According to r2SCAN, GaSb (F-43m) at a substitutional In doping level of 5.5×10²⁰ cm⁻³ (Ga-site dopant fraction x = 3.12%) (periodic dopant array, charge state q = 0, cell fixed to the undoped r2SCAN+rVV10 lattice, no SOC) (remark: not checked against measurements) has a band velocity relative to the undoped band's (corrected for the array's band folding, conduction band, at the level that one electron per dopant would reach) of 1, a spectral weight kept by the unfolded band (conduction band, at the level that one electron per dopant would reach) of 98 %, a share of the band on In (conduction band, at the level that one electron per dopant would reach) of 1.0 % and a share of the band on the replaced atom before doping (conduction band, at the level that one electron per dopant would reach) of 1.5 %.
At the LAK on r2SCAN geometries level, cubic BN (F-43m) with Be on 6.25% of the B sites (5.3×10²¹ cm⁻³) (periodic array of neutral dopants, at the undoped r2SCAN lattice, no spin-orbit coupling) (remark: not checked against measurements) shows a band velocity relative to the undoped band's (corrected for the array's band folding, at the Fermi surface) of 0.93, a spectral weight kept by the unfolded band (at the Fermi surface) of 84 %, a share of the band on Be (at the Fermi surface) of 4.0 % and a share of the band on the replaced atom before doping (at the Fermi surface) of 1.1 %.
According to HSE06 on r2SCAN geometries, AlP (F-43m) with Te on 6.25% of the P sites (1.5×10²¹ cm⁻³) (periodic array of neutral dopants, at the undoped r2SCAN lattice, no spin-orbit coupling) (remark: not checked against measurements) has a band velocity relative to the undoped band's (corrected for the array's band folding, at the Fermi surface) of 1.06, a spectral weight kept by the unfolded band (at the Fermi surface) of 87 %, a share of the band on Te (at the Fermi surface) of 4.7 % and a share of the band on the replaced atom before doping (at the Fermi surface) of 2.6 %.
According to TASK on r2SCAN geometries, MgZnO2 (Pmc2₁) with 3.12% Nb on the Zn site, 6.6×10²⁰ Nb atoms/cm³ (ordered alloy, periodically repeated neutral dopants, lattice constants fixed at the undoped r2SCAN values, no SOC) (remark: not checked against measurements) has a band velocity relative to the undoped band's (corrected for the array's band folding, at the Fermi surface) of 0.97, a spectral weight kept by the unfolded band (at the Fermi surface) of 96 %, a share of the band on Nb (at the Fermi surface) of 2.2 % and a share of the band on the replaced atom before doping (at the Fermi surface) of 1.1 %.
According to HSE06 on r2SCAN geometries, diamond (Fd-3m) with Si_C defects at a concentration of 5.5×10²¹ cm⁻³ (site fraction 3.12%) (neutral dopants in a periodic supercell, undoped r2SCAN lattice parameters, without SOC) (remark: not checked against measurements) has a band velocity relative to the undoped band's (corrected for the array's band folding, conduction band, at the level that one electron per dopant would reach) of 0.98, a spectral weight kept by the unfolded band (conduction band, at the level that one electron per dopant would reach) of 89 %, a share of the band on Si (conduction band, at the level that one electron per dopant would reach) of 9.7 % and a share of the band on the replaced atom before doping (conduction band, at the level that one electron per dopant would reach) of 3.1 %.
According to LAK on r2SCAN geometries, P63mc GaN containing 1.2×10²¹ cm⁻³ of As_N substitutional defects (2.78% of N sites) (neutral dopants in a periodic supercell, undoped r2SCAN lattice parameters, without SOC) (remark: not checked against measurements) has a band velocity relative to the undoped band's (corrected for the array's band folding, conduction band, at the level that one electron per dopant would reach) of 0.99, a spectral weight kept by the unfolded band (conduction band, at the level that one electron per dopant would reach) of 94 %, a share of the band on As (conduction band, at the level that one electron per dopant would reach) of 0.7 % and a share of the band on the replaced atom before doping (conduction band, at the level that one electron per dopant would reach) of 1.7 %.
At the r2SCAN level, MgZnO2, Pmc2₁ phase, with 12.5% of Mg replaced by Ga (2.6 × 10^21 cm^-3) (ordered alloy, periodically repeated neutral dopants, lattice constants fixed at the undoped r2SCAN values, no SOC) (remark: not checked against measurements) shows a band velocity relative to the undoped band's (corrected for the array's band folding, at the Fermi surface) of 0.99, a spectral weight kept by the unfolded band (at the Fermi surface) of 92 %, a share of the band on Ga (at the Fermi surface) of 7.1 % and a share of the band on the replaced atom before doping (at the Fermi surface) of 1.0 %.
According to LAK on r2SCAN geometries, InN (P63mc) with Sn on 6.25% of the In sites (2.0×10²¹ cm⁻³) (periodic array of neutral dopants, at the undoped r2SCAN lattice, no spin-orbit coupling) (remark: not checked against measurements) has a band velocity relative to the undoped band's (corrected for the array's band folding, at the Fermi surface) of 1, a spectral weight kept by the unfolded band (at the Fermi surface) of 96 %, a share of the band on Sn (at the Fermi surface) of 4.2 % and a share of the band on the replaced atom before doping (at the Fermi surface) of 2.6 %.
According to HSE06 on r2SCAN geometries, diamond (Fd-3m) with Sb_C defects at a concentration of 5.5×10²¹ cm⁻³ (site fraction 3.12%) (neutral dopants in a periodic supercell, undoped r2SCAN lattice parameters, without SOC) (remark: not checked against measurements) has a band velocity relative to the undoped band's (corrected for the array's band folding, at the Fermi surface) of 0.93, a spectral weight kept by the unfolded band (at the Fermi surface) of 82 %, a share of the band on Sb (at the Fermi surface) of 22 % and a share of the band on the replaced atom before doping (at the Fermi surface) of 3.1 %.
According to r2SCAN, Ce-doped Zn2SnO4 (P4122), 12.5% Ce_Sn, 1.5×10²¹ cm⁻³ (neutral dopants in a periodic supercell, undoped r2SCAN lattice parameters, without SOC) (remark: not checked against measurements) has a band velocity relative to the undoped band's (corrected for the array's band folding, conduction band, at the level that one electron per dopant would reach) of 0.97, a spectral weight kept by the unfolded band (conduction band, at the level that one electron per dopant would reach) of 81 %, a share of the band on Ce (conduction band, at the level that one electron per dopant would reach) of 6.2 % and a share of the band on the replaced atom before doping (conduction band, at the level that one electron per dopant would reach) of 2.7 %.
According to TASK on r2SCAN geometries, GaP (F-43m) at 6.25% Mg occupancy of the Ga site (1.5×10²¹ Mg atoms per cm³) (neutral dopants in a periodic supercell, undoped r2SCAN lattice parameters, without SOC) (remark: not checked against measurements) has a band velocity relative to the undoped band's (corrected for the array's band folding, at the Fermi surface) of 0.90, a spectral weight kept by the unfolded band (at the Fermi surface) of 84 %, a share of the band on Mg (at the Fermi surface) of 1.1 % and a share of the band on the replaced atom before doping (at the Fermi surface) of 1.7 %.
At the r2SCAN level, GaAs (F-43m) at a substitutional Ca doping level of 3.4×10²⁰ cm⁻³ (Ga-site dopant fraction x = 1.56%) (neutral dopants in a periodic supercell, undoped r2SCAN lattice parameters, without SOC) (remark: not checked against measurements) shows a band velocity relative to the undoped band's (corrected for the array's band folding, at the Fermi surface) of 0.73, a spectral weight kept by the unfolded band (at the Fermi surface) of 72 %, a share of the band on Ca (at the Fermi surface) of 3.3 % and a share of the band on the replaced atom before doping (at the Fermi surface) of 0.4 %.
At the LAK on r2SCAN geometries level, heavily Be-doped GaAlAs2 (P-4m2) with 3.12% substitution on the Ga sublattice (3.4×10²⁰ cm⁻³) (ordered alloy, periodically repeated neutral dopants, lattice constants fixed at the undoped r2SCAN values, no SOC) (remark: not checked against measurements) shows a band velocity relative to the undoped band's (corrected for the array's band folding, at the Fermi surface) of 0.99, a spectral weight kept by the unfolded band (at the Fermi surface) of 98 %, a share of the band on Be (at the Fermi surface) of 0.6 % and a share of the band on the replaced atom before doping (at the Fermi surface) of 0.5 %.
At the TASK on r2SCAN geometries level, Zn2SnO4 (P4122) containing 7.7×10²⁰ cm⁻³ substitutional F on O sites (1.56% site fraction) (q = 0 dopants repeated periodically, site bonded to 3 Zn and 1 Sn, r2SCAN lattice constants of the undoped host, site point group 1, spin-orbit omitted) (remark: not checked against measurements; another form is close in energy, and other methods may prefer it) shows a band velocity relative to the undoped band's (corrected for the array's band folding, at the Fermi surface) of 0.99, a spectral weight kept by the unfolded band (at the Fermi surface) of 98 %, a share of the band on F (at the Fermi surface) of 0.7 % and a share of the band on the replaced atom before doping (at the Fermi surface) of 0.8 %.
At the TASK on r2SCAN geometries level, InAs (F-43m) at a substitutional Zr doping level of 5.6×10²⁰ cm⁻³ (In-site dopant fraction x = 3.12%) (periodic array of neutral dopants, at the undoped r2SCAN+rVV10 lattice, site symmetry 222, no spin-orbit coupling) (remark: not checked against measurements; another form is close in energy, and other methods may prefer it; the band is ill-defined at some k-points; dopant states pin the Fermi level, so the carrier count is an estimate) shows a band velocity relative to the undoped band's (corrected for the array's band folding, conduction band, at the level that one electron per dopant would reach) of 0.88.
According to HSE06 on r2SCAN geometries, the 4H polytype of SiC (P6₃mc) with oxygen substituted for 6.25% of its silicon atoms (3.0×10²¹ dopants per cm³) (ordered array of neutral impurities on quasi-cubic (k) sites, 4 nearest-neighbor C, pure host's r2SCAN lattice, local symmetry C_1h, spin-orbit coupling neglected) (remark: not checked against measurements; the structure may be peculiar to so small a cell; another form is close in energy, and other methods may prefer it) has a band velocity relative to the undoped band's (corrected for the array's band folding, conduction band, at the level that one electron per dopant would reach) of 0.65, a spectral weight kept by the unfolded band (conduction band, at the level that one electron per dopant would reach) of 71 %, a share of the band on O (conduction band, at the level that one electron per dopant would reach) of 4.0 % and a share of the band on the replaced atom before doping (conduction band, at the level that one electron per dopant would reach) of 4.6 %.
According to TASK on r2SCAN geometries, GaAlAs2 (space group P-4m2) with 12.5% of the Al atoms replaced by Zn (1.4×10²¹ cm⁻³) (ordered alloy, periodically repeated neutral dopants, lattice constants fixed at the undoped r2SCAN values, no SOC) (remark: not checked against measurements) has a band velocity relative to the undoped band's (corrected for the array's band folding, at the Fermi surface) of 1.01, a spectral weight kept by the unfolded band (at the Fermi surface) of 79 %, a share of the band on Zn (at the Fermi surface) of 5.5 % and a share of the band on the replaced atom before doping (at the Fermi surface) of 1.0 %.
According to TASK on r2SCAN geometries, GaSb (F-43m) at a substitutional C doping level of 2.7×10²⁰ cm⁻³ (Sb-site dopant fraction x = 1.56%) (periodic dopant array, charge state q = 0, cell fixed to the undoped r2SCAN+rVV10 lattice, no SOC) (remark: not checked against measurements) has a band velocity relative to the undoped band's (corrected for the array's band folding, at the Fermi surface) of 0.98, a spectral weight kept by the unfolded band (at the Fermi surface) of 97 %, a share of the band on C (at the Fermi surface) of 0.5 % and a share of the band on the replaced atom before doping (at the Fermi surface) of 1.2 %.
At the TASK on r2SCAN geometries level, GaSb (F-43m) with Zn on 1.56% of the Ga sites (2.7×10²⁰ cm⁻³) (periodic array of neutral dopants, at the undoped r2SCAN+rVV10 lattice, no spin-orbit coupling) (remark: not checked against measurements) shows a band velocity relative to the undoped band's (corrected for the array's band folding, at the Fermi surface) of 0.99, a spectral weight kept by the unfolded band (at the Fermi surface) of 98 %, a share of the band on Zn (at the Fermi surface) of 0.8 % and a share of the band on the replaced atom before doping (at the Fermi surface) of 0.3 %.
According to r2SCAN, GaSb (F-43m) at a substitutional Si doping level of 2.7×10²⁰ cm⁻³ (Ga-site dopant fraction x = 1.56%) (periodic dopant array, charge state q = 0, cell fixed to the undoped r2SCAN+rVV10 lattice, no SOC) (remark: not checked against measurements) has a band velocity relative to the undoped band's (corrected for the array's band folding, at the Fermi surface) of 0.96, a spectral weight kept by the unfolded band (at the Fermi surface) of 97 %, a share of the band on Si (at the Fermi surface) of 4.5 % and a share of the band on the replaced atom before doping (at the Fermi surface) of 0.8 %.
At the LAK on r2SCAN geometries level, ZnTe (F-43m) at a substitutional Na doping level of 5.6×10²⁰ cm⁻³ (Zn-site dopant fraction x = 3.12%) (periodic dopant array, charge state q = 0, cell fixed to the undoped r2SCAN+rVV10 lattice, no SOC) (remark: not checked against measurements) shows a band velocity relative to the undoped band's (corrected for the array's band folding, at the Fermi surface) of 0.92, a spectral weight kept by the unfolded band (at the Fermi surface) of 89 %, a share of the band on Na (at the Fermi surface) of 0.2 % and a share of the band on the replaced atom before doping (at the Fermi surface) of 0.6 %.
At the LAK on r2SCAN geometries level, ZnTe (F-43m) at a substitutional I doping level of 2.8×10²⁰ cm⁻³ (Te-site dopant fraction x = 1.56%) (periodic dopant array, charge state q = 0, cell fixed to the undoped r2SCAN+rVV10 lattice, no SOC) (remark: not checked against measurements) shows a band velocity relative to the undoped band's (corrected for the array's band folding, at the Fermi surface) of 0.98, a spectral weight kept by the unfolded band (at the Fermi surface) of 97 %, a share of the band on I (at the Fermi surface) of 1.3 % and a share of the band on the replaced atom before doping (at the Fermi surface) of 0.7 %.
According to r2SCAN, GaSb (F-43m) at a substitutional Cd doping level of 2.7×10²⁰ cm⁻³ (Ga-site dopant fraction x = 1.56%) (periodic dopant array, charge state q = 0, cell fixed to the undoped r2SCAN+rVV10 lattice, no SOC) (remark: not checked against measurements) has a band velocity relative to the undoped band's (corrected for the array's band folding, at the Fermi surface) of 0.97, a spectral weight kept by the unfolded band (at the Fermi surface) of 93 %, a share of the band on Cd (at the Fermi surface) of 1.4 % and a share of the band on the replaced atom before doping (at the Fermi surface) of 0.4 %.
According to LAK on r2SCAN geometries, Al-doped Zn2SnO4 (P4122), 6.25% Al_Zn, 1.5×10²¹ cm⁻³ (ordered neutral dopants, site CN = 6 (O neighbors), undoped-host lattice (r2SCAN), site sym. 2, w/o SOC) (remark: not checked against measurements) has a band velocity relative to the undoped band's (corrected for the array's band folding, at the Fermi surface) of 0.98, a spectral weight kept by the unfolded band (at the Fermi surface) of 99 %, a share of the band on Al (at the Fermi surface) of 0.6 % and a share of the band on the replaced atom before doping (at the Fermi surface) of 1.1 %.
According to r2SCAN, MgZnO2, Pmc2₁ phase, with 6.25% of Zn replaced by Sb (1.3 × 10^21 cm^-3) (ordered alloy, charge-neutral dopants repeated periodically, cell at the pristine-host r2SCAN lattice, dopant site symmetry m (Cs), spin-orbit omitted) (remark: not checked against measurements; another form is close in energy, and other methods may prefer it; the mass is rough, as the band is strongly mixed) has a band velocity relative to the undoped band's (corrected for the array's band folding, at the Fermi surface) of 0.77.
At the LAK on r2SCAN geometries level, InAs (F-43m) at a substitutional N doping level of 5.6×10²⁰ cm⁻³ (As-site dopant fraction x = 3.12%) (periodic dopant array, charge state q = 0, cell fixed to the undoped r2SCAN+rVV10 lattice, no SOC) (remark: not checked against measurements) shows a band velocity relative to the undoped band's (corrected for the array's band folding, conduction band, at the level that one electron per dopant would reach) of 0.95, a spectral weight kept by the unfolded band (conduction band, at the level that one electron per dopant would reach) of 74 %, a share of the band on N (conduction band, at the level that one electron per dopant would reach) of 1.2 % and a share of the band on the replaced atom before doping (conduction band, at the level that one electron per dopant would reach) of 1.1 %.
At the HSE06 on r2SCAN geometries level, diamond (Fd-3m) with Ge_C defects at a concentration of 2.8×10²¹ cm⁻³ (site fraction 1.56%) (neutral dopants in a periodic supercell, undoped r2SCAN lattice parameters, without SOC) (remark: not checked against measurements) shows a band velocity relative to the undoped band's (corrected for the array's band folding, conduction band, at the level that one electron per dopant would reach) of 0.94, a spectral weight kept by the unfolded band (conduction band, at the level that one electron per dopant would reach) of 91 %, a share of the band on Ge (conduction band, at the level that one electron per dopant would reach) of 2.7 % and a share of the band on the replaced atom before doping (conduction band, at the level that one electron per dopant would reach) of 1.6 %.
According to TASK on r2SCAN geometries, heavily Mg-doped InAlP2 (P-4m2) with 6.25% substitution on the In sublattice (6.8×10²⁰ cm⁻³) (ordered alloy, periodically repeated neutral dopants, lattice constants fixed at the undoped r2SCAN values, no SOC) (remark: not checked against measurements) has a band velocity relative to the undoped band's (corrected for the array's band folding, at the Fermi surface) of 0.95, a spectral weight kept by the unfolded band (at the Fermi surface) of 96 %, a share of the band on Mg (at the Fermi surface) of 0.5 % and a share of the band on the replaced atom before doping (at the Fermi surface) of 1.0 %.
According to r2SCAN, MgZnO2, Pmc2₁ phase, with 6.25% of Zn replaced by Mo (1.3 × 10^21 cm^-3) (ordered alloy, periodic array of neutral dopants, at the undoped r2SCAN lattice, site symmetry 1, no spin-orbit coupling) (remark: not checked against measurements; another form is close in energy, and other methods may prefer it; dopant states pin the Fermi level, so the carrier count is an estimate) has a band velocity relative to the undoped band's (corrected for the array's band folding, conduction band, at the level that one electron per dopant would reach) of 0.87, a spectral weight kept by the unfolded band (conduction band, at the level that one electron per dopant would reach) of 83 %, a share of the band on Mo (conduction band, at the level that one electron per dopant would reach) of 14 % and a share of the band on the replaced atom before doping (conduction band, at the level that one electron per dopant would reach) of 1.9 %.
At the HSE06 on r2SCAN+rVV10 geometries level, 2H-MoS2 (space group P63/mmc) doped with 2.3×10²¹ cm⁻³ oxygen occupying 6.25% of the sulfur sites (bulk layered structure, periodically repeated neutral impurities, r2SCAN+rVV10 lattice of the pure host, spin-orbit coupling not included) (remark: not checked against measurements) shows a band velocity relative to the undoped band's (corrected for the array's band folding, conduction band, at the level that one electron per dopant would reach) of 0.81, a spectral weight kept by the unfolded band (conduction band, at the level that one electron per dopant would reach) of 89 %, a share of the band on O (conduction band, at the level that one electron per dopant would reach) of 1.7 % and a share of the band on the replaced atom before doping (conduction band, at the level that one electron per dopant would reach) of 1.8 %.
According to TASK on r2SCAN geometries, R3m-phase InGaZnO4 doped on the Zn site at Sb/(Sb + Zn) = 11.1 at.% (1.4×10²¹ Sb atoms/cm³) (crystalline, separate Ga and Zn layers, periodic dopants (q = 0, site sym. m), undoped r2SCAN cell, w/o SOC) (remark: not checked against measurements; another form is close in energy, and other methods may prefer it) has a band velocity relative to the undoped band's (corrected for the array's band folding, at the Fermi surface) of 0.91, a spectral weight kept by the unfolded band (at the Fermi surface) of 83 %, a share of the band on Sb (at the Fermi surface) of 3.7 % and a share of the band on the replaced atom before doping (at the Fermi surface) of 0.8 %.
According to r2SCAN, I_S-doped cubic ZnS (F-43m) at 3.12% S-site occupancy (8.0×10^20 cm^-3) (neutral dopants in a periodic supercell, undoped r2SCAN lattice parameters, without SOC) (remark: not checked against measurements) has a band velocity relative to the undoped band's (corrected for the array's band folding, at the Fermi surface) of 1, a spectral weight kept by the unfolded band (at the Fermi surface) of 84 %, a share of the band on I (at the Fermi surface) of 0.5 % and a share of the band on the replaced atom before doping (at the Fermi surface) of 1.7 %.